HfZrS4 [C2/m], sheet, 1 layer by r²SCAN+D3(BJ) → EA 5.20 eV
W3Mo [Fm-3m], Re substituting for W (next to 8 W), 1 in 24 by PBEsol+DMFT → largest paramagnetic-state d-shell local moment at long times 0.085 μB, max. instantaneous d moment 1.711 μB